Computed values

- cyclo[C(CHCH)CHCHCHCHCH]* + O* → cyclo[C(CHC)CHCHCHCHCH]* + OH* on Ru(10-11): harmonic transition-state theory on optB88-vdW//rev-vdW-DF2 (remark: the same calculation in rev-vdW-DF2 missed its lab check on barriers) log10 of the forward rate constant in s⁻¹ (200 °C, per site at unit coverages) -0.2, log10 of the forward rate constant in s⁻¹ (300 °C, per site at unit coverages) 2.1, log10 of the forward rate constant in s⁻¹ (400 °C, per site at unit coverages) 3.7, log10 of the backward rate constant in s⁻¹ (300 °C, per site at unit coverages) 4.4
- the reaction Mo(CH2CHCHCH2)2* → Mo(CH2CHCHCH2)* + CH2CHCHCH2* on Mo(110): harmonic transition-state theory on r2SCAN+rVV10//rev-vdW-DF2 (remark: the same calculation in rev-vdW-DF2 missed its lab check on barriers; the barrier may be too low, as DFT didn't follow the whole path; the barrier may be far too high, as the path may not begin at the reactant's lowest pose) log10 of the forward rate constant in s⁻¹ (200 °C) 0.9, log10 of the forward rate constant in s⁻¹ (300 °C) 3.0, log10 of the forward rate constant in s⁻¹ (400 °C) 4.5, log10 of the backward rate constant in s⁻¹ (300 °C, per site at unit coverages) 1.6